Computed values

| Compound | Case | Functional | Remark | Shortest bond from adsorbate H to surface Ga [Å] | Largest change in d(H–H) from the free to the adsorbed molecule [Å] |
|---|---|---|---|---|---|
| H2 on fluorinated β-phase Ga2O3(010) with terminal and bridging F densities of 2.9 and 8.7 nm⁻² | associative (non-dissociative) adsorption at 0.73 nm⁻² | r2SCAN+rVV10 | the surface is metastable, as it has a lower form | 2.11 | 0.020 |